When an In atom (with a share of the trapped electrons; neighbours O at 2.17, 2.18 and 2.44 Å; H at 2.10 Å; nearest metal In at 3.03 Å; 1.89 Å from the defect) at an O vacancy holding one H (charge -1; as H on metal; the missing O was bonded to 2 In and 1 Ga; nearest metals In at 1.9 Å, Ga at 2.1 Å, In at 2.3 Å, Zn at 2.7 Å and Zn at 3.2 Å) in a-In–Ga–Zn–O with cation ratio In:Ga:Zn = 2:1:1 is calculated with HSE06 ΔSCF on r2SCAN geometries (remark: not checked against measurements; a learned potential made the glass; it may ionize in a larger cell; metals trap two of the electrons, and in HSE06 such forms are almost never as stable as charge +1; without the cell's charged background, about 0.2 eV higher per unit of positive charge), the In 3d XPS binding energy shift vs. the mean over In atoms in the defect-free film is -0.47 eV.

When the reaction BuSH → SBu* + H* (by S-H scission; BuSH = butanethiol) on disordered RuO2 layer on Ru(0001), with 3.8 OH per nm² (a model of ruthenium's native oxide) (1.57 nm² cell) is calculated with rev-vdW-DF2//r2SCAN+rVV10 (remark: not checked against measurements; its electronic state is in doubt; one patch of a glass that a learned potential made), the E(adsorbed products) − E(separated reactants) is -1.35 eV.

We ran r2SCAN ΔSCF on r2SCAN+rVV10 geometries on a surface F atom (bonded to Al; level with the surface's top heavy atom; one of 6 alike) of AlN(10-10), with one F on each top Al and one H on each top N (remark: its lab check passed, but had no case like this) and found that its F 1s binding energy (referenced to the vacuum level, calibrated to one measured line) is 691.27 eV.

We ran vdW-DF2 on WCl5 on O-terminated TiN(111), with a full O layer occupying the next N layer's sites (molecular adsorption, coverage 1.08 nm⁻²) (remark: not checked against measurements; an idealized termination; at best metastable, as a reacted form is lower in r2SCAN+rVV10) and found that its adsorption energy E_ads (negative = exothermic) is -0.47 eV.

We ran optB88-vdW//rev-vdW-DF2 on the decomposition of adsorbed SiOC(CH3)(CHC(CH3)(O)) to adsorbed acetylacetonate and adsorbed atomic silicon on the (111) surface of copper (acac: acetylacetonate) (remark: not checked against measurements) and found that its reaction energy E_rxn, non-interacting separate adsorbates is 0.57 eV.

When the aqueous cleavage of the Si-O bond of Si(OH)2F-OSiH3 (a cluster model of SiO2) by HF (3 further explicit waters, etchant at 1 mol/L, associative path) is calculated with ωB97M-V/SMD//B3LYP-D4 (remark: this method missed its lab check), the electronic energy of the reactant complex relative to the isolated reactants is -39.3 kJ mol⁻¹, the TS1 electronic energy relative to infinitely separated reactants (Si-F bond forming, 2 H transfers) is -21.5 kJ mol⁻¹, the electronic energy of INT1 (adduct) relative to the isolated reactants is -48.5 kJ mol⁻¹, the Eel(TS2, H transfer) − Eel(separated reactants) is -28.9 kJ mol⁻¹, the relative electronic energy of the second intermediate (adduct, separated reactants set to zero) is -32.8 kJ mol⁻¹ and the electronic energy of the third transition state (Si–O bond breaking) with respect to the separated reactants is -28.5 kJ mol⁻¹.

We ran DD-PBE0 on HSE06 geometries on B on Si's site next to interstitial Co in diamond cubic Si (space group Fd-3m) (charge 0, spin 1, about C3v symmetry, nucleus: B with 4 Si at 2.09 to 2.15 Å and 1 Co at 2.17 Å, part of the defect, 2.17 Å from the atom with the most spin) and found that its isotropic component of the boron-11 hyperfine interaction is 0.94 MHz, its A_dip(¹¹B) (A∥ = A_iso + 2A_dip) is 0.12 MHz, its nuclear quadrupole coupling constant of ¹¹B is -0.52 MHz and its N↑ − N↓ in the atom's Voronoi cell is 0.079 electrons.

When Mn on the Hf site in m-hafnium oxide (charge -2, spin 5/2, about C1 symmetry, nucleus: Mn with 7 O at 2.09 to 2.44 Å, part of the defect and with the most spin) is calculated with PBEsol on HSE06 geometries, the N↑ − N↓ in the atom's Voronoi cell is 4.522 electrons.

When the 8-formula-unit perovskite CaTiO3 cell containing 1 Y and 1 Nb in place of Ti atoms (zero-stress geometry in P1, lowest-energy atomic arrangement found, axes chosen so that apc ≤ bpc ≤ cpc) is calculated with DFT-LDA (remark: the same calculation in r2SCAN+rVV10 missed its lab check; the cell is polar, so this may be a frozen ferroelectric's response), the soft-mode frequency (E ∥ a) is 96 cm⁻¹, the soft-mode frequency along the b axis is 50 cm⁻¹, the c-axis soft-mode frequency is 131 cm⁻¹, the soft-mode fraction of the ionic dielectric constant along a is 0.39, the fraction of the b-axis ionic permittivity due to the soft mode is 0.54 and the proportion of the ionic dielectric response along c arising from the soft phonon is 0.21.

We ran r2SCAN-D4/SMD//B3LYP-D4 on the rupture of the Si–O linkage of Si(OH)F2-OH by HF acting together with H3O⁺ in water (associative reaction path, 1 M etchant as a preformed complex, 3 added explicit waters) (remark: this method missed its lab check) and found that its effective activation Gibbs energy at 25 °C (maximum rise above the lowest preceding minimum, reactants included) is 42.7 kJ mol⁻¹ and its log10 of the reaction rate per bond in 1/s from the Eyring equation at 25 °C with the preassociated etchant complex at 1 M is 5.3.

When ZB AlN containing 16.7% magnesium and 16.7% hafnium (cation basis) (fully relaxed, single Al32Mg8Hf8N48 SQS) is calculated with r²SCAN (remark: not checked against measurements), the lattice parameter a is 4.519 angstrom.

We ran ωB97M-V//ωB97X-D3(BJ) on the product complex of the vapor-phase ligand redistribution SiCl4 + AlI3 → SiCl3I + AlClI2 (spin singlet) (remark: not checked against measurements) and found that its ΔH(298 K) relative to separated reactants is -19.9 kJ mol⁻¹.

When B substituting for one Ru atom in the outermost plane of stepped Ru(10-15) is calculated with rev-vdW-DF2 (remark: this method missed its lab check on pure metals), the E_subst for B replacing Ru, with μ(B) = E(BH3, gas) − (3/2)E(H2, gas) and μ(Ru) = E(solid Ru) per atom is -1.31 eV and the E_seg (vs. equivalent site 3.9 Å deep, negative when this site is preferred) is -2.20 eV.

When a Zn atom (bonded to 4 O at 1.88 to 2.03 Å) in a-In–Ga–Zn–O with cation ratio In:Ga:Zn = 4:2:3 (defect-free, melt-quenched sample 2) is calculated with LAK on r2SCAN geometries (remark: such values missed their lab check; a learned potential made the glass), the ⁶⁷Zn NMR quadrupolar coupling parameter C_Q is 21.3 MHz.

When the etch step (*O)2SiF2 + HF(g) + HF(g) → (*O)SiF3 + *OH + HF(g) (HF breaking the Si-O back bond, with a second HF as the proton's relay) on amorphous SiO2 with an OH coverage of 4.1 nm⁻² (reactant-state bonds at one Si centre: r(Si–F) = 1.58/1.58 Å, r(Si–O) = 1.59/1.61 Å, cell area = 1.45 nm²) is calculated with RPBE//r2SCAN+rVV10 (remark: not checked against measurements; a better way to the gas may need less; one patch of a glass that a learned potential made; one site of one small amorphous model; the reference surface relaxed to a lower form; the surface is metastable, as it has a lower form), the product desorption energy is 0.36 eV.

When gaseous c-C4F7 (name: heptafluorocyclobutyl radical) is calculated with r2SCAN-D4//ωB97X-D3(BJ) (remark: not checked against measurements), the vertical ionisation energy (VIE) is 10.62 eV, the EA_v is 2.00 eV and the E(neutral) − E(anion) at the anion's equilibrium geometry is 3.63 eV.

When the reaction Rh(CH2CHCHCH2)Cp(g) + 18 N2O(g) → Rh(s) + 9 CO2(g) + 11/2 H2(g) + 18 N2(g) is calculated with optB88-vdW//rev-vdW-DF2 (remark: this method missed its lab check, putting depositions too far uphill), the electronic energy change of the reaction, ΔE is -43.50 eV, the ΔG_rxn (200 °C, each gas at 1 bar) is -54.18 eV, the ΔG_rxn (300 °C, each gas at 1 bar) is -56.05 eV and the ΔG_rxn (400 °C, each gas at 1 bar) is -57.97 eV.

We ran r2SCAN + Boltzmann transport with a constant relaxation time on Ca3Ga5 (space group Cmcm, no. 63) (r2SCAN-optimized geometry with lattice parameters a < b < c) (remark: this method missed its lab check on Hall coefficients for a constant mean free path; so anisotropic that a polycrystal's value can lie far from the mean) and found that its ordinary Hall coefficient for B ∥ a and ωcτ ≪ 1 at 295 K (RH < 0 for electrons) is -3.60 ×10⁻¹⁰ m³/C, its normal Hall coefficient at 295 K (low field along b, negative for n-type conduction) is 7.18 ×10⁻¹⁰ m³/C, its low-field ordinary RH (295 K, H ∥ c) is 10.3 ×10⁻¹⁰ m³/C and its ordinary RH at 295 K (low-field limit, directional average, negative if electron-like) is 4.63 ×10⁻¹⁰ m³/C.

We ran LAK on r2SCAN geometries on an In atom (bonded to 5 O; 3.95 Å from the defect) at interstitial H (charge -1; as a hydroxyl; nearest metals Zn at 2.4 Å, Zn at 2.4 Å, Zn at 2.6 Å, In at 2.9 Å and In at 3.0 Å) in a-In–Ga–Zn–O with cation ratio In:Ga:Zn = 2:1:2 (remark: such values missed their lab check, which had only other elements; a learned potential made the glass; it may ionize in a larger cell; metals trap two of the electrons, and in HSE06 such forms are almost never as stable as charge +1; includes a lasting rearrangement of the glass) and found that its ¹¹⁵In quadrupolar coupling constant C_Q is -272 MHz.

When an O atom (bonded to 1 In, 1 Ga and 2 Zn; 2.85 Å from the defect) at interstitial H (charge +1; as a hydroxyl; nearest metals Zn at 2.6 Å, Ga at 2.7 Å, Zn at 2.8 Å, Zn at 2.8 Å and In at 2.9 Å) in amorphous In-Ga-Zn oxide (In:Ga:Zn = 5:1:6) is calculated with HSE06 on r2SCAN geometries (remark: such values missed their lab check; a learned potential made the glass), the ¹⁷O quadrupole coupling constant (C_Q) is 2.33 MHz.

When H2(a) → 2 H(a), IrAl(110), Al/Ir termination is calculated with r2SCAN+rVV10//rev-vdW-DF2 (remark: not checked against measurements), the reaction energy E_rxn, non-interacting separate adsorbates is -1.43 eV.

We ran DD-PBE0 on HSE06 geometries on Ga on Zn's site next to a vacancy of Zn in InGaZnO4 (space group P2/m) (Ga and Zn ordered in rows, charge 0, spin 1/2, about Cs symmetry, nucleus: Zn with 4 O at 1.96 to 2.02 Å, 4.38 Å from the atom with the most spin) (remark: this charge is never the stable one; the isotropic part lacks core polarization) and found that its isotropic hyperfine coupling constant of ⁶⁷Zn is -2.02 MHz and its ⁶⁷Zn dipolar hyperfine coupling T (A∥ = a_iso + 2T) is 0.31 MHz.

When the gas-phase ligand exchange Ru(C2H5)Cp(CO)2 + AlH3 → RuH(C2H5)(CO)2 + AlH2Cp is calculated with ωB97X-D3(BJ), the R_Ru–C (reacting bond in reactant 1) is 2.25 angstrom, the first-reactant Mayer bond order for the Ru–C bond that undergoes reaction is 1.82, the Hirshfeld atomic charge on ruthenium in reactant 1 is 0.33 e, the Al–H interatomic distance for the bond undergoing reaction in the second reactant is 1.59 angstrom, the Al–H Mayer bond order in the second reactant (reacting bond) is 0.95 and the Hirshfeld atomic charge q(Al) in the second reactant is 0.49 e.

When the reactant complex of the gas-phase reaction MoH2Cp2 + SiH3OH → MoH(OSiH3)Cp2 + H2 (singlet; second reactant: a molecular model of a lone silanol, in its smallest model; surface modeled: silica) is calculated with ωB97M-V//ωB97X-D3(BJ) (remark: not checked against measurements), the ΔH(298 K) relative to separated reactants is -35.1 kJ mol⁻¹.

We ran r2SCAN+rVV10 on the etch step *AlF3 + HF(g) → *AlF3-F + H (on 1 O) (HF splitting its H-F bond) on fluorinated α-Al2O3(0001), with 15.3 bridging F per nm² (lateral cell size: 1.37 nm²) (remark: not checked against measurements) and found that its ΔE_ads prior to reaction (< 0 when bound) is -0.16 eV.

When HCl + Si(NH2)(NHSiH3)3 → NH3 + SiCl(NHSiH3)3 (in water) (in pure water, 1 M undissociated molecules, continuum solvation only) is calculated with PBE0-D3(BJ)/SMD//B3LYP-D4 (remark: checked against only a few measurements), the free-energy change ΔG from reactants to products at 25 °C is -51.4 kJ mol⁻¹.

We ran r2SCAN+rVV10 on wurtzite AlN with 16.7% Ca and 16.7% Ti on the cation sublattice ((0001) layer biaxially strained by 0%, one Al32Ca8Ti8N48 quasirandom cell, no configurational averaging) and found that its ECN of N is 3.5 and its mean interatomic distance from N to its bonded neighbors is 1.918 angstrom.

We ran HSE on a C-on-Si antisite defect adjacent to H in an interstitial position in 4H-silicon carbide (space group P6_3mc, no. 186) (most stable geometry for each charge state) (remark: its two charges lie on unlike sites or axes; not checked against measurements) and found that its ε(0/-1) − E_VBM at ΔV/V = -1.5% (hydrostatic) is 2.621 eV, its ε(0/-1) − E_VBM at ΔV/V = +1.5% (hydrostatic) is 2.547 eV, its (0/-1) charge transition level above the VBM at -2% biaxial strain in the (001) plane is 2.627 eV, its (0/-1) charge transition level above the VBM at +2% biaxial strain in the (001) plane is 2.368 eV, its (0/-1) charge transition level above the VBM at -1% strain under uniaxial stress along [100], most favorable defect orientation is 2.543 eV and its (0/-1) charge transition level above the VBM at +1% strain under uniaxial stress along [100], most favorable defect orientation is 2.523 eV.

When wurtzite GaN with 16.7% In on the cation sublattice ((0001) layer biaxially strained by 0%, one Ga40In8N48 quasirandom cell, no configurational averaging) is calculated with r2SCAN+rVV10 (remark: not checked against measurements), the clamped static relative permittivity perpendicular to the c axis is 10.10 and the static dielectric constant parallel to c at constant strain, ε∥^S is 11.20.

We ran GGA-PBEsol on tetragonal P42/nmc ZrO2 co-doped with V on 12.5% of cation sites and N on 6.25% of anion sites (fully relaxed, single Zr28V4O60N4 SQS) (remark: not checked against measurements; the tetragonal cell is distorted, and is tetragonal only on average) and found that its average ion-clamped dielectric constant ε∞ is 6.03.

When Co on the Al site in TiAl3 (titanium trialuminide) (space group I4/mmm, no. 139) (lowest-energy inequivalent site, rich limits bounded by the elemental phases or spontaneous vacancy formation, competing compounds not considered) is calculated with RPBE on r2SCAN geometries (remark: not checked against measurements), the Co impurity formation energy in the Ti-rich limit, referenced to bulk Co is 0.27 eV and the Co impurity formation energy in the Al-rich limit, referenced to bulk Co is 0.79 eV.

When a Si dangling bond (backed by three Si, a centre of the Pb family) near the interface of SiO2 on Si(110) (0.9 Å into the Si from interface 2) is calculated with HSE (remark: one site in one model; this method failed its lab check), the thermodynamic charge-state transition energy (0/-1) measured from the valence band top of amorphous SiO2 is 4.73 eV and the trap depth below the conduction band of amorphous SiO2, 0/-1 transition is 2.74 eV.